Simulation summary

HSE06, with the vacuum from r2SCAN+rVV10 run on monoclinic LaTl2P2S7 [C2/m], (20-1) face finished: HSE06 E_vac − E_VBM at the most stable surface = 6.03 eV
r2SCAN0 run on Er8BeAl7O24 [P1] finished: crystal density = 8.07 g/cc, energy relative to competing phases = 64 meV atom⁻¹
the study of a defect (r2SCAN, against HSE06's band edges) run on trigonal Ga2AuLiO4 [P-3m1], Zn_{Ga} finished: defect formation energy (DFE) with E_F at the center of the band gap, under defect-favoring growth conditions = -0.69 eV
r2SCAN run on Co2Ni2Pt5 [I4/mmm], (109) surface (remark: on (109), O next to Co, H to Pt) finished: r2SCAN E_act for H2O_ads dissociation = 0.68 eV, activation barrier E_a for dissociative adsorption of H2O(g) calculated with the r2SCAN functional = 0.09 eV, H2O dissociation TS energy (r2SCAN) = 0.09 eV
r2SCAN run on orthorhombic Ti33GeSi14 [F222] finished: crystal density = 4.52 g/cc, energy relative to competing phases = 33 meV atom⁻¹, cohesion energy = 5.30 eV/atom, DOS(E_F) = 0.55 per eV per atom
PBEsol run on tetragonal Pd5MgTe [P4/mmm], (113) face finished: work function φ = 4.72 eV
r2SCAN run on monoclinic VAgOF4 [P21/c] finished: magnetic moment per atom = 0.00 μB per atom
r2SCAN run on monoclinic Ag5Ba6Te9 [Cm] finished: volume per atom = 36.5 Å³/atom